compound & symmetry & case & functional & remark & result \\
\hline
Mg-W codoped zincblende GaN with 6.25% and 2.08% of the cations replaced, respectively & - & stress-free, Ga$_{44}$Mg$_3$WN$_{48}$ SQS supercell, one configuration & r2SCAN+rVV10 & - & effective coordination number of N 3.9; mean bond length of N 1.948 Å \\
zinc-blende InP & F-43m & P on In's site next to Si on In's site, charge +2, spin 1/2, about Cs symmetry, nucleus: P with 3 P at 2.24 to 2.25 Å, part of the defect, 2.8 Å from the atom with the most spin & DFT-HSE06 & the isotropic part lacks core polarization & isotropic ³¹P hyperfine coupling a 1562 MHz; axial ³¹P hyperfine coupling b (A∥ = a + 2b) 67.6 MHz \\
bare m-HfO$_2$(-111) surface & - & ligand transfer O* + GeF4 → O-GeF3* + F*, which hands F to a top Hf atom (originally bonded to 6 O), cell area 1.31 nm² & HSE06-D3(BJ)//r2SCAN+rVV10 & not checked against measurements & adsorption energy before reaction (negative if bound) -2.67 eV; reaction energy (from the separated reactants to the product) -2.62 eV \\
Nb$_3$Al (triniobium aluminide) & Pm-3n, No. 223 & randomly distributed substitutional Nb on Al sites, 6.2 defects per 100 lattice sites, i.e. 25% of the Al sublattice & DFT-PBEsol & - & density 7.68 g/cm³; volume change from the perfect crystal with as many sites (uncertain by 0.5 points or more) 1.1 % \\
Pd$_2$Si (palladium silicide) & P-62m, No. 189 & Mn solute, Δμ$_i$ ≤ 0 and vacancy E$_f$ ≥ 0 as the only bounds on the rich limits, no limits from other compounds & RPBE on r2SCAN geometries & the same calculation in r2SCAN missed its lab check & equilibrium activation energy of diffusion by Pd vacancies, from its most stable site (Pd-rich) 3.91 eV; equilibrium activation energy of diffusion by Pd vacancies, from its most stable site (Si-rich) 1.42 eV \\
free-standing (100) slab of polar orthorhombic (Pca21) Hf$_{0.5}$Zr$_{0.5}$O$_2$ with 6 cation layers & - & bare slab with optimized in-plane lattice, c as the polar axis, Hf planes alternating with Zr planes, areas and positive/negative faces defined as cut & r2SCAN+rVV10 & this method missed its lab check; the film left that phase as it relaxed, and what it became depends on the search & change from the bulk in the spacing between cation layers 1 and 2 (counted from the polarization's positive face) -7.5 %; change from the bulk in the spacing between cation layers 2 and 3 (counted from the polarization's positive face) 8.8 %; change from the bulk in the spacing between cation layers 3 and 4 (counted from the polarization's positive face) -8.0 %; change from the bulk in the spacing between cation layers 4 and 5 (counted from the polarization's positive face) 8.8 %; change from the bulk in the spacing between cation layers 5 and 6 (counted from the polarization's positive face) -7.5 % \\
CuAu-I Ga$_{0.5}$Al$_{0.5}$As & - & Br incorporated on the As sublattice, atomically ordered alloy & G0W0 from r2SCAN + r2SCAN relaxation energies & a charge may not be stable; not converged with the cell's size; not checked against measurements & transition level above valence band (+2/+1) 1.52 eV; transition level above valence band (+1/0) 1.49 eV \\
one Cd atom on suspended single-layer h-BN with a 21.8° tilt GB made of 5-7 rings, N-N bonded & - & at the highest point of the minimum-energy path through the sheet & r2SCAN+rVV10 & - & height above the sheet's mid-plane 0.05 Å; Bader charge of Cd 1.05 e; Hirshfeld moment of Cd 0.00 μB; net spin moment 0.0 μB; shortest Cd-N distance 1.99 Å; shortest Cd-B distance 2.32 Å \\